compound	space group	functional	CdCN2–SrCN2 mixing energy (R-3m endmembers as reference) [meV per atom]
SrCdC2N4	P2/m	PET-OMAD-S (machine-learned potential)	18.79